Simulation summary

HSE06 gives a (010)-oriented surface of Ag2HgSnS3Te (Cm, no. 8) (slab thickness = 4.1 Å) a theoretical smallest valence-to-conduction band gap at the same k-point of 1.942 eV.